Al1 Bi1 O3 (space group No. 12) by r²SCAN+D3(BJ) -> mh* (harmonic average over directions) 1.762 m₀
Cd1 Mn1 S2 (space group No. 115) by rev-vdW-DF2 (remark: not the ground state) -> mh* (harmonic average over directions) 0.893 m₀, maximum local spin moment 4.305 μ_B, median ħω of optical transitions 4.577 eV
Cl1 Cr1 S1 (space group No. 59), -0.5% equibiaxial strain in (001) by rev-vdW-DF2 -> mh* (harmonic average over directions) 0.392 m₀, maximum local spin moment 2.878 μ_B, magneto-crystalline anisotropy energy per atom (positive values indicate an easy axis) -0.011 meV per atom, uniaxial magnetocrystalline anisotropy constant Ku (positive for easy axis) -0.087 MJ/m³, mL (most magnetic element) -0.021 μ_B, ΔE vs. the undeformed cell 0.533 meV per atom
As1 K1 Zn1 (space group No. 194) by GGA-PBEsol -> mh* (harmonic average over directions) 0.080 m₀
BAsH5Br (space group Cmc21) by HSE06+D3 (remark: doubtful) -> mh* (harmonic average over directions) 2.696 m₀
ordered Ag2Si0.5Ge0.5S3 (space group No. 1), -2% axial strain in the [100] direction by GGA-PBEsol -> mh* (harmonic average over directions) 0.559 m₀, ΔE vs. the undeformed cell 1.474 meV per atom, stress along the uniaxial loading direction (positive for tension) -1.044 GPa
Mg3 O6 W1 (space group No. 146) by r²SCAN -> mh* (harmonic average over directions) 1.937 m₀, Hill shear modulus 87.76 GPa, Hill Young's modulus EH 223.0 GPa, elastic tensor component C11 297.8 GPa, elastic tensor component C12 117.1 GPa
Ge1 Pb3 S1 Se2 Te1 (space group No. 12), lattice parameters set to Pb3SnTeSSe2 values by GGA-PBEsol (remark: doubtful: the gap is so narrow that the bands may be inverted) -> mh* (harmonic average over directions) 0.118 m₀